DFT results

[HSE06] AuGaO2 [R-3m]: calculated Eg (direct) = 2.92 eV, calculated Eg (with SOC) = 0.97 eV
[r2SCAN] Nb₂VGe₂ [P4/mbm]: ρ = 7.93 g/cm³, E_compound − E_competing phases = 77 meV atom⁻¹, crystal binding energy relative to isolated atoms = 5.49 eV atom⁻¹, DOS(EF) = 0.41 per eV per atom
[r2SCAN] Th2Ni2InBi [R3m]: magnetic moment = 0.00 μ_B/atom
[r2SCAN] Co₄PtGa₅ [R3̄m]: formation enthalpy = -0.25 eV atom⁻¹
[r2SCAN] Be₂GaO₂(BO₃) [Imma], (110) face: E_surf = 1.06 J m-2
[Boltzmann equation in PET-MAD, on a structure that the potential relaxed and DFT didn't] Ba₂HgTe₃ [Pnma], temperature: 300: directionally averaged lattice contribution to the thermal conductivity at room temperature (MLFF + BTE) = 0.56 W/m·K, largest eigenvalue of the κl tensor at room temperature (MLIP + BTE) = 0.69 W/m·K, κL along the lowest-κ direction at room temperature (MLIP, BTE) = 0.43 W/m·K, κL,max/κL,min at room temperature (MLIP, BTE) = 1.61, mean phonon thermal conductivity κph at room temperature for isotopically pure material (Boltzmann transport, machine-learned force field) = 0.56 W/m·K, mean relative phonon linewidth at room temperature (BTE, machine-learning potential) = 3.98 %
[r²SCAN+rVV10] ZnInSbTe [R3m]: bulk modulus K = 47 GPa
[Boltzmann equation in PET-MAD, on a structure that the potential relaxed and DFT didn't] HgAs2O6 [P-31m], temperature: 300: κC/(κP + κC) at room temperature (phonon BTE, ML potential) = 4.37 %, fraction of the scattering of heat-carrying phonons arising from four-phonon (4ph) processes at room temperature in a Boltzmann transport calculation with a machine learning interatomic potential (MLIP) = 4.5 %, mean free path above which phonons carry half of the heat at room temperature (Boltzmann transport, machine-learned potential) = 11.1 nm, phonon thermal conductivity along a at room temperature from the BTE with MLIP force constants = 10.52 W/m·K, lattice thermal conductivity κb at room temperature from BTE calculations with an ML potential = 10.52 W/m·K, lattice contribution to the c-axis thermal conductivity at room temperature from Boltzmann transport theory with a machine learning potential (MLP) = 3.50 W/m·K
[r²SCAN+rVV10] glaserite-type K₃NaMo₂O₈ [P3̄m1]: shear modulus G = 18 GPa, elastic modulus = 46 GPa
[the RPA on formation and cohesion (on r²SCAN's orbitals)] LiMg₄InSi [P4/mmm] (remark: from fcc In): formation energy E_f at the RPA level = -0.15 eV atom⁻¹
[r2SCAN] ZnBeP₂ON₄ [Cmc2₁]: ρ = 3.99 g/cm³, E_compound − E_competing phases = 137 meV atom⁻¹, crystal binding energy relative to isolated atoms = 4.75 eV atom⁻¹
[r²SCAN+rVV10] Sr₃Ag₈TiNb₃O₁₃ [P4/n]: smallest principal value of ħω_p = 0.01 eV, median-to-maximum ratio of the plasma frequencies along the three principal axes = 1, solar absorptance αs (flat surface) = 52 %, luminous transmittance in daylight (10 nm film) = 54 %, localised surface plasmon Q factor (−ε1/ε2) for 633 nm light = 0.13, reflectance at 633 nm = 51 %
[strained cells' stresses (r²SCAN+rVV10)] NaAgIn₂Se₄ [R3̄m], temperature: 600, bands: hse06, carriers: holes, doping: 19: P-wave modulus (AMSET input) = 92 GPa
[HSE06] Tl₂CuCdScTe₄ [Cm]: calculated band gap = 1.60 eV
[r²SCAN+rVV10] ThRhSn [P6̄2m]: ρ = 11.26 g/cm³, E_compound − E_competing phases = -117 meV atom⁻¹, crystal binding energy relative to isolated atoms = 6.21 eV atom⁻¹, DOS(EF) = 0.22 per eV per atom
[r2SCAN] Zr₄Zn₂O [C2/m]: magnetic moment = 0.00 μ_B/atom
[r²SCAN+rVV10] PtGeTe [P2₁3]: cell volume per atom = 20.6 A^3/atom
[r2SCAN] La₃AlO₆ [Cmc2₁]: lattice contribution to the thermal conductivity at room temperature, maximized over direction (Boltzmann equation, r2SCAN functional) = 4.09 W/m·K, r2SCAN-calculated κph/CLTE at room temperature = 0.33 MW/m
[r2SCAN] Sr₃LaTi₄N₈ [P2₁/m]: formation enthalpy = -1.62 eV atom⁻¹
[r2SCAN] PdGa [P2₁3]: magnetic moment = 0.00 μ_B/atom
[r2SCAN] trirutile Ta₂VO₆(100) surface: E_surf = 1.42 J m-2
[r2SCAN] LiAlSi2As4 [I-4]: magnetic moment = 0.00 μ_B/atom
[phonons alone in PBEsol, with the spins held in order, at 300 K] CoNi2Cu [R-3m]: phonon contribution to the electrical resistivity at room temperature = 2.34 μΩ cm, electron MFP for e-ph scattering ℓe-ph(300 K) = 56.1 nm
[r2SCAN] TlAlO₃ [Pnma]: calculated band gap = 1.24 eV
[r²SCAN+rVV10] Sn3SbTe2 [Immm], (001) surface: work function = 4.74 eV
[BEEF-vdW] BaRe₂Os₄B₂ [I4/mmm]: ρ = 14.24 g/cm³, E_compound − E_competing phases = 162 meV atom⁻¹, DOS(EF) = 0.64 per eV per atom
[phonons alone in r²SCAN, at 300 K] BaRhSiH [P4/nmm], spin-orbit: if heavy: resistivity due to phonon scattering at room temperature, calculated with the r2SCAN functional and any correction for spin-orbit interaction = 57.54 μΩ cm, electronic mean free path ℓ at room temperature from r²SCAN, with any spin–orbit coupling correction included = 9.0 nm
[r²SCAN+rVV10] AuAsTe [C2/c], temperature: 300: lattice contribution to the thermal conductivity at room temperature, maximized over direction (Boltzmann equation, r2SCAN functional) = 5.09 W/m·K, κL (avg., isotopically pure, 300 K, r2SCAN-BTE) = 3.80 W/m·K, four-phonon scattering fraction for heat-carrying modes at room temperature from the Boltzmann transport equation with r2SCAN = 8.4 %, Λ50 at room temperature (phonon BTE, r2SCAN) = 45.3 nm, κ_lat along the a axis at room temperature from the phonon Boltzmann equation in r2SCAN = 4.60 W/m·K, b-axis lattice thermal conductivity at room temperature from the Boltzmann transport equation with r2SCAN = 1.95 W/m·K
[r²SCAN+D4, with independent particles] Li2LuCu2Te4 [P-3m1], gap: HSE06: layer thickness d (OD = 3, λ = 193 nm) = 52 nm, film refractive index at 193 nm = 2.01, k_film(193 nm) = 2.04
[r2SCAN] SmNiB₄ [Pbam]: cell volume per atom = 10.0 A^3/atom
[r²SCAN+rVV10] Na2SnBi [P4/mmm]: magnetic moment = 0.00 μ_B/atom
[PBEsol] Sc₃ZnO(100) surface [Pm3̄m]: E_surf = 1.45 J m-2